With GGA-PBEsol, we obtain for La4Ru4AlGa in C2, no. 5 (biaxial ε∥ = +1.2%, (100) plane) a volume of 21.4 Å³/atom. Calculations on SnSi5C6 in R3 (-3% uniaxial strain along [0001]) with GFN1-xTB (tight binding) yield a volume of 11.3 Å³/atom. With r2SCAN meta-GGA, we obtain for Y2Sc2Ge2N in I4/mmm, no. 139 a volume of 20.0 Å³/atom. Calculations on PbSnSe2 in Amm2, no. 38 (uniaxial [010] strain of +1%) with r2SCAN meta-GGA yield a theoretical band gap of 0.69 eV. Calculations on Mg3Zn5S6Se2 in P3m1 (on the lattice of Cd3Zn5S6Se2) with HSE06 hybrid DFT yield a theoretical band gap of 2.64 eV. Calculations on fcc tantalum with LAK yield a density of states within about 0.2 eV of the Fermi level of 1.020 states/eV per atom and a mean Fermi velocity of 5.928 10⁵ m/s. With PET-OMat-S (machine-learned potential), we obtain for PdPt3Se8 in R-3, no. 148 (biaxial ε∥ = +1.6%, (0001) plane) a volume of 20.6 Å³/atom. Calculations on K3Mg2F7 in I4/mmm, no. 139 (biaxial ε∥ = -2%, (001) plane) with DFT-LDA yield a theoretical smallest direct gap of 6.923 eV. With PET-OMat-S+D3(BJ) (machine-learned potential), we obtain for indium selenide bromide in P3m1, no. 156 an energy relative to the P63mc structure of 0.04 meV/atom. Calculations on FeN3O3Br in P63mc, no. 186 (at 1 GPa) with vdW-DF-C09 (remark: doubtful) yield a hole mass (harmonic mean over directions) of 3.958 m_e. With r2SCAN meta-GGA, we obtain for Pd6AlSb in Amm2, no. 38 a formation energy of -0.52 eV/atom. Calculations on Rb3CoH6 in Fm-3m, no. 225 (biaxial ε∥ = +2.4%, (111) plane) with TASK yield a mean electron effective mass of 0.84 m_e. With PBEsol+D3, we obtain for C16H14IN3S2 in P1, no. 1 (at 4.5 GPa) (remark: doubtful) a hole mass (harmonic mean over directions) of 5.744 m_e. With r2SCAN meta-GGA, we obtain for Au7Ni2 in P-31m, no. 162 a volume of 16.1 Å³/atom. Calculations on LaF2I in R-3m (+1.5% biaxial strain in the (0001) plane) with rev-vdW-DF2 yield a volume of 22.8 Å³/atom. With HSE06+D3(BJ), we obtain for LiH4PCO3 in P21/c, no. 14 (uniaxial [010] strain of +1.2%) (remark: doubtful: the cell may not be fully relaxed) a mean electron effective mass of 0.63 m_e.